First-principles data

| Formula | Space group | Case | Method | Workfunction [eV] |
|---|---|---|---|---|
| Ba$_4$GeO | No. 63 | (100) face | r²SCAN | 2.17 |